Calculated properties

## LaBiRu2O7 in Imma, #74
DFT-r2SCAN results
log-log slope of magnetic moment versus volume: 0.88
bulk modulus: 190 GPa

## Cr2MnGaN in Pmm2, #25
DFT-r2SCAN results
log-log slope of magnetic moment versus volume: 1.17
bulk modulus: 109 GPa

## VRhPd in I4mm, #107
DFT-r2SCAN results
log-log slope of magnetic moment versus volume: 3.56
bulk modulus: 199 GPa

## YbIrSi in Pnma, #62
DFT-r2SCAN results
log-log slope of magnetic moment versus volume: 0.12
bulk modulus: 142 GPa

## Sc5Zr4Ag in P4/mmm, #123
DFT-r2SCAN results
log-log slope of magnetic moment versus volume: 4.54
bulk modulus: 72.8 GPa

## CuTaVS4 in Imma, #74
DFT-r2SCAN results
log-log slope of magnetic moment versus volume: 0.75
bulk modulus: 97.9 GPa

## Fe6Co in R-3m
DFT-r2SCAN results
log-log slope of magnetic moment versus volume: 0.65
bulk modulus: 174 GPa

## Ba4MgAu in P2_1/m, #11
DFT-r2SCAN results
log-log slope of magnetic moment versus volume: 1.67
bulk modulus: 12.5 GPa